{"formula": "C1 Ge1 O6 Si1", "sg": "P2", "xc": "MACE-MPA-0+D3(BJ) (machine-learned potential)", "remark": "doubtful: the cell and its end members may not have kept one structure", "mixing energy relative to Si2GeO6 and GeC2O6 in the C222 structure [meV/atom]": -4.043}